* VWS4 [Pmma], free-standing 2D crystal, 1L nanosheet: r2SCAN+D3(BJ) cleavage energy 0.49 J/m2
* AuSbS2 [P-1], (100) surface, 10.7 Å film: HSE12 ionization energy 6.35 eV
* W2SeTe3 [Cm], free-standing 2D crystal, 1L nanosheet: rVV10 (remark: doubtful) electron affinity 3.64 eV
* TiNiLa2O6(11-20) surface [R-3], film thickness 8.3 Å: r²SCAN (remark: not the ground state) largest spin moment on one atom 1.649 μB